Calculated properties

clean W(110) surface, C atom (in C5H4; bonded to 2 C, and to 2 W of the surface) of the adsorbed product of the step C5H5* → C5H4* + H* (earlier: Cp is adsorbed alone), coverage 0.88 × 10¹⁴ cm⁻²; r²SCAN ΔSCF on r²SCAN+rVV10 geometries (remark: its lab check passed, but had no case like this; the product may have lower forms); C 1s binding energy (referenced to the Fermi level, calibrated to one measured line) 284.03 eV
cleavage of the Sn–O bond in the tin-oxo resist model cluster Sn(OH)3-OSn(OH)2CH3 by aqueous H3PO4, 3 additional explicit water molecules, 1 M etchant, pathway in which the metal first binds the incoming group; ωB97M-V/C-PCM//B3LYP-D4 (remark: this method missed its lab check; includes the metal's uptake of water; the metal may hold too few waters; forms with a further bridge, which can be much lower, were left out); free energy of the pre-reaction complex with respect to the isolated reactants at 25 °C -57.9 kJ mol⁻¹; Gibbs free energy change at 25 °C from the separated reactants to transition state 1 (Sn-O bond-forming step) -40.6 kJ mol⁻¹; ΔG of the product complex vs. separated reactants (25 °C) -91.0 kJ mol⁻¹
bare θ-TaN(0001), ending in Ta, C atom (in C6MoO6; bonded to O and Mo; one of 2 alike) of reacted Mo(CO)6 (split into C5MoO5 (on Ta) and CO (on Ta)), coverage 1.12 × 10¹⁴ cm⁻²; RPBE ΔSCF on r²SCAN+rVV10 geometries (remark: not checked against measurements; the surface is metastable, as it has a lower form; other products may be lower); C 1s core-level shift (work function of the adsorbate-free surface added) with respect to C bound to O and Mo in gaseous molybdenum hexacarbonyl -2.66 eV
uncoated rutile-phase TiO2(110), ordered monolayer of the thiol C7H8S (R-SH → RS* + H*, R = benzyl, H* on a surface anion), coverage 5.23 molecules nm⁻², 2 per surface cell; rev-vdW-DF2 (remark: this kind of calculation missed its lab check; sensitive to the slab's thickness; such changes were mostly too negative; not every molecule is bonded to the surface; protons moved, so the layer isn't quite the equation's product); coating-induced work function change Δφ from the vacuum level shift under flat-band conditions -1.58 eV
3C-silicon carbide (space group No. 216), Mg at the C position, q = +1, S = 1/2, Mg displaced into an interstitial-vacancy-like configuration; DFT-r2SCAN (remark: rough, as its electronic state depends on the k-points); on-site spring constant k_min of magnesium in the most compliant direction 11.6 eV/Å²; on-site force constant of Mg along the intermediate principal axis 19.9 eV/Å²; largest eigenvalue of the on-site force-constant matrix of Mg 21.5 eV/Å²
interstitial O near the interface of SiO2 on 4H-SiC(11-20), 1.7 Å into the amorphous SiO2 from interface 1, bonded to 1 O + 1 Si at charge 0, bonded to 2 Si at charge -2; DFT-HSE06 (remark: one site in one model; its rebonding leaves an atom further out short of a bond; its depth differs with its charge; this method missed its lab check); Franck–Condon level for -1 → -2 above the valence band top of 4H-SiC 2.37 eV; relaxation energy after the vertical transition from charge -1 to -2 0.53 eV; ΔQ between the relaxed geometries of charge states -1 and -2 1.2 amu^½ Å
bond-breaking step MoOCl4* → MoCl4* + oxygen adatom on molybdenum (321) with a preadsorbed CH3 density of 7.2 nm⁻², surface cell area 1.11 nm²; r²SCAN+rVV10//rev-vdW-DF2 (remark: the same calculation in rev-vdW-DF2 missed its lab check on clean surfaces' barriers; the barrier may be too high, as the path starts above the reactants' lowest state; the layer rearranges into a higher form than its reference, and a lower one may exist; the search may have missed a lower arrangement of the layer; the clean surface's value is doubtful); ΔE_TS relative to the clean surface (gas-phase reference for both) 5.10 eV
amorphous HfO2 with 6.7 F atoms/nm², Si atom (bonded to 4 F, and to O of the surface) of intact adsorbed SiF4, coverage 0.84 × 10¹⁴ cm⁻²; HSE06 ΔSCF on r²SCAN+rVV10 geometries (remark: its lab check passed, but had no case like this; one small patch, and a learned potential made the glass; the surface is metastable, as it has a lower form; a bond of the surface opens); binding energy E_b of the silicon 2p3/2 level with respect to the vacuum level of the surface without adsorbates (calibrated to one measured line) 109.55 eV
low-density a-InGaZnO4 model with ρ = 5.24 g·cm⁻³, O atom (bonded to 1 Ga and 2 Zn; 2.98 Å from the defect) at an O vacancy (charge +2; the missing O was bonded to 1 In, 1 Ga and 1 Zn; nearest metals Ga at 2.4 Å, In at 2.5 Å, Zn at 2.6 Å, Ga at 2.8 Å and Zn at 3.3 Å); HSE06 on r²SCAN geometries (remark: such values missed their lab check; a learned potential made the glass; the sign means little, as η is near 1); ¹⁷O QCC (C_Q) -3.85 MHz
unsupported (001) nanosheet comprising 6 cationic layers of orthorhombic Pca21-Hf0.5Zr0.5O2, polar axis c, Hf and Zr in alternate planes, 1×2 cell, with 2 × (OH⁻ added on the positive face and H⁺ added on the negative face), doped with 1 Ta for Hf and 1 N for O per 53 Å² cell, dopants in the outermost cation layer at the polarization's positive face; r²SCAN+rVV10 (remark: this method missed its lab check; includes a lasting rearrangement of the host); Ta segregation energy relative to the central layer of the film, negative for favorable segregation -1.429 eV per Ta
heavily doped β-Ga2O3 (C2/m) in which Ta occupies 2.5% of the Ga positions (N_Ta = 9.5×10²⁰ cm⁻³), r2SCAN cell dimensions of the dopant-free crystal, periodic neutral dopants on 6-coordinate sites with O ligands, local point group m, spin-orbit effects excluded; TASK on r²SCAN geometries (remark: not checked against measurements); calculated average position of the spin-majority impurity-derived gap band with respect to the valence band top 3.65 eV; calculated minimum energy E_min of the impurity-derived majority-spin gap states (vs. VBM) 3.64 eV; calculated in-gap IB maximum, E_max − E_v (majority spin) 3.66 eV; fractional occupancy f of the majority-spin impurity band within the gap 100 %; percentage tantalum character of the dopant-induced in-gap band in the majority spin channel 78 %; degree of localisation of the majority-spin in-gap impurity band on the atoms neighbouring Ta 10 %
Os (space group P63/mmc), interstitial F, most stable site, F next to 4 Os, F taken from F2 gas; RPBE on rescaled r²SCAN geometries (remark: not checked against measurements); heat of solution without zero-point correction 5.40 eV; solution energy with zero-point vibrational energy (ZPVE) evaluated at the r2SCAN level 5.48 eV
amorphous ZrSiO4, one N2 molecule, at one cell's lowest site, centred 2.25 Å from the nearest atom of the undisturbed glass, closest contact N to O 2.49 Å, at rest; r²SCAN+rVV10 (remark: a learned potential made the glass); highest harmonic frequency of the guest (host atoms fixed) 2500 cm-1; guest harm. vib. freq. (2nd highest, glass fixed) 290 cm-1; harmonic wavenumber ν̃ of the 3rd highest guest mode in a rigid glass matrix 280 cm-1; rigid-host harmonic frequency ω of guest mode 4 (in descending order of frequency) 220 cm-1; rigid-host harmonic frequency ω of guest mode 5 (in descending order of frequency) 190 cm-1; rigid-host harmonic frequency ω of guest mode 6 (in descending order of frequency) 140 cm-1
Cu replacing Ni at a (111) twin boundary in NiSi (MnP-type), 2.63 at/nm² of solute; PBEsol + Landauer transport (remark: the same calculation in r2SCAN missed its lab check on pure metals' clean boundaries; may not be converged); RA_doped − RA_clean -0.090 fΩ m²; specific resistance (resistance × area) 1.38 fΩ m²; average probability of electron reflection 46.2 %; Landauer conductance per unit area 0.3339 ×10¹⁵ S/m²
α-aluminum oxide (space group No. 167), complex of Ga at the Al position and an interstitial Cu atom, charge 0, spin 1/2, about C3 symmetry, nucleus: Ga with 3 O at 1.91 to 1.92 Å and 1 Cu at 2.10 Å, part of the defect and with the most spin; DD-PBE0 on HSE06 geometries (remark: this charge is never the stable one); C_Q(⁶⁹Ga) -52.9 MHz; spin density integrated over the atom's Voronoi cell 0.345 electrons
ZrCl4⁻ formation through loss of neutral AsH3 in DEA to gaseous ZrCl4(AsH3); CCSD(T)//ωB97X-D3(BJ) (remark: not checked against measurements); thermodynamic threshold (T = 0 K) -1.30 eV